Simulation summary

| Compound | Case | Method | Shortest Ga-P bond distance [Å] | Ga-P bond length (max) [Å] |
|---|---|---|---|---|
| bare (110) face of GaP | surface Ga atom (bonded to 3 P; 0.6 Å below the surface's top heavy atom; one of 6 alike) | r²SCAN+rVV10 | 2.31 | 2.32 |